Simulation summary

According to DFT (PBEsol), monoclinic platinum(II) bromide (P2$_1$/c, no. 14) has a ΔE$_f$ of -0.35 eV per atom. Experiment gives PtBr2 (phase not stated) a formation enthalpy of -82 kJ/mol (298 K).
According to rSCAN, tetragonal SnSiO$_4$ (I$\bar{4}$, no. 82) has a ΔE$_f$ of -2.27 eV per atom.
At the PET-OMat-S (machine-learned potential) level, hexagonal Ta$_4$GaAlC$_2$ (P$\bar{6}$m2, no. 187) shows a ΔE$_f$ of -0.55 eV per atom.
At the r2SCAN meta-GGA level, Hf3NbRu2Zn2 (I4mm) shows a ΔE$_f$ of -0.40 eV per atom.
At the BEEF-vdW level, Ir2GaAl (P4/mmm) shows a ΔE$_f$ of -0.66 eV per atom.
At the HSE06 hybrid DFT level, trigonal HfZr$_2$TaN$_4$ (P3m1, no. 156) shows a ΔE$_f$ of -1.61 eV per atom.
According to DFT-LDA, AlB2 (P6/mmm) has a ΔE$_f$ of -0.07 eV per atom. Experiment gives it a formation enthalpy of -16 kcal/mol (298 K).
At the DFT-LDA level, tetragonal Mn$_5$SbTe$_2$ (I4/mmm, no. 139) (remark: doubtful: it includes the strain energy of another functional's geometry) shows a ΔE$_f$ of 0.18 eV per atom.
At the PBEsol+D3 level, monoclinic Mg$_2$Si$_2$P$_3$Bi (C2, no. 5) (remark: doubtful: it includes the strain energy of another functional's geometry) shows a ΔE$_f$ of -0.26 eV per atom.
According to r2SCAN+D3(BJ), rhombohedral MgCdZn$_3$S$_5$ (R3m, no. 160) has a ΔE$_f$ of -1.11 eV per atom.
According to r2SCAN meta-GGA, Ca2PtAu (Amm2) has a ΔE$_f$ of -0.92 eV per atom.
At the DFT-LDA level, Sr2AlNbO6 (Fm-3m) shows a ΔE$_f$ of -3.43 eV per atom.
At the DFT (PBEsol) level, hexagonal Y$_3$IrCu$_2$Al$_3$ (P$\bar{6}$2m, no. 189) shows a ΔE$_f$ of -0.59 eV per atom.
According to r2SCAN-L, monoclinic BaSiSe$_3$ (C2/m, no. 12) has a ΔE$_f$ of -1.25 eV per atom.
At the PET-MAD-S 1.6 (machine-learned potential) level, Cs3ZnF6 (P-1) (remark: doubtful) shows a ΔE$_f$ of -2.63 eV per atom.
At the DFT-LDA level, trigonal MoSi$_5$C$_6$ (P3m1, no. 156) shows a ΔE$_f$ of -0.08 eV per atom.
At the r2SCAN meta-GGA level, tetragonal Pd$_3$PtGeSi$_3$ (P4mm, no. 99) shows a ΔE$_f$ of -0.20 eV per atom.
At the r2SCAN+rVV10+SOC level, monoclinic AgPb$_2$Br$_5$ (C2/c, no. 15) (remark: doubtful: it includes the strain energy of another functional's geometry) shows a ΔE$_f$ of -1.02 eV per atom.
According to DFT (PBEsol), Sn2CGe (P-4m2) has a ΔE$_f$ of 0.59 eV per atom.
According to PET-OMat-S (machine-learned potential), hexagonal KCdP (P$\bar{6}$m2, no. 187) has a ΔE$_f$ of -0.34 eV per atom.
At the DFT (PBEsol) level, Hf3Sc2Zn (P4/mmm) shows a ΔE$_f$ of -0.02 eV per atom.
At the r2SCAN+rVV10 level, tetragonal Mg$_6$RhAg (I4/mmm, no. 139) (remark: doubtful: it includes the strain energy of another functional's geometry) shows a ΔE$_f$ of -0.20 eV per atom.
According to HSE06 hybrid DFT, monoclinic NiAlF$_6$ (C2/m, no. 12) (remark: doubtful: it includes the strain energy of another functional's geometry) has a ΔE$_f$ of -2.74 eV per atom.
At the r2SCAN meta-GGA level, hexagonal TaMoInC (P$\bar{6}$m2, no. 187) shows a ΔE$_f$ of -0.27 eV per atom.